Al-terminated Al$_3$Ta(110) slab with Ru substituted at one Al site 4.0 Å below the surface / RPBE on rescaled rev-vdW-DF2 geometries (remark: the same calculation in rev-vdW-DF2 missed its lab check on pure metals) / substitution energy (Ru taken from solid Ru, Al returned to solid Al) 1.11 eV
one As atom filling a single Ni vacancy 0.7 Å beneath the Si-terminated (111) facet of NiSi$_2$, As shifts off the site during geometry optimization / r2SCAN+rVV10 on rescaled rev-vdW-DF2 geometries (remark: the same calculation in rev-vdW-DF2 missed its lab check on pure metals) / substitution energy (As taken from gaseous AsH3 minus 3/2 H2, Ni returned to ferromagnetic solid Ni) 0.66 eV / segregation energy (from the like site 3.8 Å deep, negative if this site is favored) -3.59 eV
Si atom occupying an Ta site in amorphous Ta$_2$N, mean of the per-site values / PBEsol on r2SCAN geometries (remark: not checked against measurements; a learned potential made the glass) / substitution energy (against bulk Si and bulk Ta) 1.13 eV
one substitutional nitrogen atom on the molybdenum sublattice 4.6 Å below the hexagonal MoSi$_2$(10$\bar{1}$1) surface terminated by silicon, N shifts off the site during geometry optimization / RPBE on rescaled rev-vdW-DF2 geometries (remark: the same calculation in rev-vdW-DF2 missed its lab check on pure metals) / substitution energy (N taken from gaseous NH3 minus 3/2 H2, Mo returned to solid Mo) 4.80 eV
Ti in place of one Al atom in the top plane of the Al(111) surface / RPBE on rescaled rev-vdW-DF2 geometries (remark: the same calculation in rev-vdW-DF2 missed its lab check on pure metals) / substitution energy (Ti taken from solid Ti, Al returned to solid Al) -0.66 eV / segregation energy (from the like site 4.7 Å deep, negative if this site is favored) 0.54 eV
Ga_Al in NiAl(110) (Al/Ni-terminated, site depth 4.2 Å) / r2SCAN+rVV10 on rescaled rev-vdW-DF2 geometries (remark: the same calculation in rev-vdW-DF2 missed its lab check on pure metals) / substitution energy (Ga taken from gaseous GaH3 minus 3/2 H2, Al returned to solid Al) -0.99 eV
Mg on Ta's site in amorphous Ta50Si20N30, mean over sites / PBEsol on r2SCAN geometries (remark: not checked against measurements; a learned potential made the glass) / substitution energy (against bulk Mg and bulk Ta) 0.90 eV
In in place of one Si atom 3.0 Å below the Co/Si-terminated CoSi(100) surface / rev-vdW-DF2 (remark: this method missed its lab check on pure metals; the clean slab may be magnetic) / substitution energy (In taken from gaseous InH3 minus 3/2 H2, Si returned to solid Si) 0.43 eV
Mg in place of one Pd atom 2.3 Å below the Pd(111) surface / r2SCAN+rVV10 on rescaled rev-vdW-DF2 geometries (remark: the same calculation in rev-vdW-DF2 missed its lab check on pure metals) / substitution energy (Mg taken from solid Mg, Pd returned to solid Pd) -2.35 eV / segregation energy (from the like site 4.5 Å deep, negative if this site is favored) -0.19 eV
Mg atom occupying an Ta site in amorphous TaC, mean of the per-site values / RPBE on r2SCAN geometries (remark: not checked against measurements; a learned potential made the glass) / substitution energy (against bulk Mg and bulk Ta) 1.46 eV
Ag in place of one Mo atom 0.6 Å below the Si-terminated Mo3Si(110) surface / r2SCAN+rVV10 on rescaled rev-vdW-DF2 geometries (remark: the same calculation in rev-vdW-DF2 missed its lab check on pure metals) / substitution energy (Ag taken from solid Ag, Mo returned to solid Mo) 0.96 eV / segregation energy (from the like site 4.1 Å deep, negative if this site is favored) -2.01 eV
Pt in place of one Ru atom 2.3 Å below the stepped Ru(10-15) surface / BEEF-vdW on rescaled rev-vdW-DF2 geometries (remark: the same calculation in rev-vdW-DF2 missed its lab check on pure metals) / substitution energy (Pt taken from solid Pt, Ru returned to solid Ru) 0.24 eV / segregation energy (from the like site 3.9 Å deep, negative if this site is favored) 0.20 eV